[r2SCAN's bands fitted to HSE06's (with spin-orbit coupling)] SnSi2Te6 [C2/c]: band gap used in the calculation (HSE06 with spin-orbit coupling) = 0.99 eV
[r2SCAN's bands fitted to HSE06's (with spin-orbit coupling)] Y7Cu3Te12 [P1]: band gap used in the calculation (HSE06 with spin-orbit coupling) = 0.71 eV
[r2SCAN's bands fitted to HSE06's (with spin-orbit coupling)] LaY3S6 [P21/m]: band gap used in the calculation (HSE06 with spin-orbit coupling) = 1.84 eV
[r2SCAN's bands fitted to HSE06's (with spin-orbit coupling)] AgCd2AlS4 [I-42m]: band gap used in the calculation (HSE06 with spin-orbit coupling) = 2.50 eV
[r2SCAN's bands fitted to HSE06's (with spin-orbit coupling)] Mg3SeS2 [Cc]: band gap used in the calculation (HSE06 with spin-orbit coupling) = 4.04 eV
[r2SCAN's bands fitted to HSE06's (with spin-orbit coupling)] La(CN2)F [Cmcm]: band gap used in the calculation (HSE06 with spin-orbit coupling) = 3.96 eV
[r2SCAN's bands fitted to HSE06's (with spin-orbit coupling)] SrSn2O3 [Pnma]: band gap used in the calculation (HSE06 with spin-orbit coupling) = 1.45 eV
[r2SCAN's bands fitted to HSE06's (with spin-orbit coupling)] RuSi2 [Cmce]: band gap used in the calculation (HSE06 with spin-orbit coupling) = 1.14 eV